First-principles data

With r2SCAN+rVV10//rev-vdW-DF2, we obtain for AlCl₃ on the (111) surface of copper (remark: the same calculation in rev-vdW-DF2 missed its lab check on binding energies) a G_ads (harmonic), 10 Pa, 200 °C of -0.49 eV, a G_ads (harmonic), 10 Pa, 300 °C of -0.26 eV and a G_ads (harmonic), 10 Pa, 400 °C of -0.03 eV.
Calculations on the reaction SiHI3* → SiHI2* + I* on Si-terminated C49-TiSi2(021) (axes a < c < b) with RPBE//rev-vdW-DF2 (remark: the saddle is mainly another motion than the bond's breaking; the reactant is unbound in this method, so this means little) yield a forward barrier Ea,fwd, referenced to the adsorbed reactant of 0.23 eV.